SevenNet-l3i5 (machine-learned potential) run on β-MoNi4, (100) face, d_slab = 8.5 Å finished: surface formation energy = 2.55 J m-2
r²SCAN run on hcp Au [P63/mmc], (11-20) surface, 7.1 Å film finished: surface formation energy = 1.01 J m-2 [observed: Au (Fm-3m): mean surface energy 1.4 J/m² (solid-vapor)]
HSE06 run on RhPdAs [P-62m], (10-10) surface, 22.3 Å film (remark: doubtful: it includes the strain energy of another functional's geometry) finished: surface formation energy = 1.50 J m-2
HSE06 run on rhombohedral Y3Sc2 [R-3m, #166], (11-20) face, d_slab = 3.4 Å (remark: doubtful: it includes the strain energy of another functional's geometry) finished: surface formation energy = 1.23 J m-2
PBEsol run on trigonal CsTlZn2Sb2 [P-3m1, #164], (11-20) face, d_slab = 9.0 Å finished: surface formation energy = 0.39 J m-2
SevenNet-l3i5 (machine-learned potential) run on rocksalt cerium monoxide, (110) face, d_slab = 12.2 Å finished: surface formation energy = 1.30 J m-2
r²SCAN run on tetragonal Ir3Ni [P4/mmm, #123], (110) face, d_slab = 3.8 Å finished: surface formation energy = 3.05 J m-2
HISS run on HfTi3C2N2 [P4mm], (110) surface, 10.9 Å film (remark: doubtful: it includes the strain energy of another functional's geometry) finished: surface formation energy = 1.43 J m-2
PBEsol run on monoclinic ScIrGa2 [P2_1/m, #11], (001) face, d_slab = 14.4 Å finished: surface formation energy = 1.32 J m-2
r²SCAN+rVV10 run on rhombohedral YScCSe [R3m, #160], (11-20) face, d_slab = 5.4 Å finished: surface formation energy = 1.64 J m-2
r²SCAN run on Y6Bi5Te [C2/m], (010) surface, 13.2 Å film finished: surface formation energy = 1.07 J m-2
PBEsol run on hexagonal BeZn2STe2 [P6_3mc, #186], (10-10) face, d_slab = 10.4 Å finished: surface formation energy = 0.26 J m-2
PET-OMat-S (machine-learned potential) run on rhombohedral Co4Pt2Cu [R-3m, #166], (11-20) face, d_slab = 6.5 Å finished: surface formation energy = 2.15 J m-2
r²SCAN+rVV10 run on orthorhombic yttrium nickelate, (001) face, d_slab = 7.7 Å (remark: doubtful: it includes the strain energy of another functional's geometry) finished: surface formation energy = 1.78 J m-2
HSE06 run on tetragonal MgMnSi [P4/nmm, #129], (100) face, d_slab = 5.7 Å (remark: doubtful: it includes the strain energy of another functional's geometry) finished: surface formation energy = 1.20 J m-2
r²SCAN run on tetragonal IrAuSn4 [P4/mmm, #123], (101) face, d_slab = 11.3 Å finished: surface formation energy = 0.53 J m-2
r²SCAN+SOC run on tetragonal TaPt8 [I4/mmm, #139], (001) face, d_slab = 5.9 Å (remark: doubtful: it includes the strain energy of another functional's geometry) finished: surface formation energy = 2.36 J m-2
r²SCAN run on orthorhombic Ca6Pt5Au [Immm, #71], (001) face, d_slab = 14.7 Å finished: surface formation energy = 0.86 J m-2
mBEEF run on CrIr3 [Pm-3m], (111) surface, 8.7 Å film (remark: doubtful: it includes the strain energy of another functional's geometry) finished: surface formation energy = 2.72 J m-2
PET-OMAD-S (machine-learned potential) run on tetragonal Nb5Al3 [I4/mcm, #140], (101) face, d_slab = 11.3 Å finished: surface formation energy = 2.15 J m-2
LDA run on MgNiO3 [R-3], (0001) surface, 18.0 Å film (remark: doubtful: it includes the strain energy of another functional's geometry) finished: surface formation energy = 1.10 J m-2
PBEsol run on CuAl2-type iron digermanide, (100) face, d_slab = 5.8 Å finished: surface formation energy = 1.41 J m-2
PET-MAD-S 1.6 (machine-learned potential) run on tetragonal CsRbCaCl4 [I4mm, #107], (100) face, d_slab = 10.6 Å finished: surface formation energy = 0.19 J m-2
N12 run on orthorhombic HfNb3CN2 [Imm2, #44], (100) face, d_slab = 11.0 Å (remark: doubtful: it includes the strain energy of another functional's geometry) finished: surface formation energy = 1.97 J m-2